When ordered Mo$_{0.5}$W$_{0.5}$Pt$_{3}$Cu$_{2}$ (space group I4/mmm, no. 139) is calculated with EAM (force field), the polycrystalline transverse sound velocity is 1.698 km/s and the elastic Debye temperature θ$_{D}$ is 237.1 K.